Computed values

PBEsol run on HgCd3Zn4Te8 (R3m), +1.2% shear strain between [0001] and [1-100] finished: calculated lowest direct bandgap = 0.481 eV
HSE06 run on Tl2AuI3Br2 (P-1) finished: calculated lowest direct bandgap = 0.984 eV
r2SCAN run on Nb3VO10 (P1) finished: calculated lowest direct bandgap = 2.453 eV
r2SCAN+rVV10 run on MgLa2ZrO6 (R-3), +1% biaxial strain in the (0001) plane finished: calculated lowest direct bandgap = 4.694 eV
HSE06 run on Pb4Mg2Se5Te (P-3m1), +2.4% biaxial strain in the (11-20) plane finished: calculated lowest direct bandgap = 1.024 eV, m_h* (harmonic average over directions) = 0.187 mₑ, strain energy per atom = 8.542 meV/atom, mean biaxial stress (tension positive) = 1.964 GPa
HSE06 run on Pb3Sn2MgS6 (C2/m) finished: calculated lowest direct bandgap = 0.585 eV, m_h* (harmonic average over directions) = 0.142 mₑ
DD-PBE0 run on Ba3SrSn2O8 (Amm2) finished: calculated lowest direct bandgap = 5.039 eV
PBE0@PBE run on SnGe4Te5 (Cm), +2% uniaxial strain along [100], other dimensions held finished: calculated lowest direct bandgap = 1.081 eV